{"compound": "rock-salt YS", "space_group": "Fm-3m", "method": "r²SCAN with spin–orbit coupling + Boltzmann transport", "remark": "the same calculation in r2SCAN missed its lab check", "electron-phonon resistivity ρ_e-ph at T = 295 K [uOhm cm]": 23.7, "electron-phonon resistivity ρ_e-ph at T = 373 K [uOhm cm]": 30.3}
{"compound": "ScPtGa", "space_group": "Pnma", "method": "RPBE + Boltzmann transport", "remark": "the same calculation in r2SCAN missed its lab check", "phonon-limited electrical resistivity along a at 295 K [uOhm cm]": 23.1, "electron-phonon resistivity at 295 K along [010] [uOhm cm]": 29.7, "ρ_ph along the c axis at 295 K [uOhm cm]": 45.9, "directionally averaged electron-phonon resistivity at 295 K [uOhm cm]": 30.4}